strained cells' levels (r²SCAN, without spin-orbit coupling) gives Ca4As2S (I-42d) a deformation potential constant for holes of 1.3 eV.
strained cells' levels (r²SCAN, without spin-orbit coupling) gives Ba2Zn2Sb2O (P63/mmc) (temperature: 600, bands: hse06, carriers: holes, doping: 19) a deformation potential constant for holes of 2.3 eV.
strained cells' levels (r²SCAN, without spin-orbit coupling) predicts that double perovskite La2MgTiO6 has a deformation potential constant for holes of 2.0 eV.
strained cells' levels (r²SCAN, without spin-orbit coupling) predicts that ordered Sb2Te1.5S1.5 (R3m) has a deformation potential constant for holes of 3.7 eV.
strained cells' levels (r²SCAN, without spin-orbit coupling) gives pyrite-type CdSe2 (Pa-3) (temperature: 600, bands: hse06, carriers: holes, doping: 19) a deformation potential constant for holes of 2.5 eV.
strained cells' levels (r²SCAN, without spin-orbit coupling) predicts that SnGe2O6 (C2/c) has a deformation potential constant for holes of 1.3 eV.
strained cells' levels (r²SCAN, without spin-orbit coupling) gives Ba4ZrO6 (R-3c) a deformation potential constant for holes of 1.7 eV.
strained cells' levels (r²SCAN, without spin-orbit coupling) gives Mg2GeO4 (Fd-3m) a deformation potential constant for holes of 1.8 eV.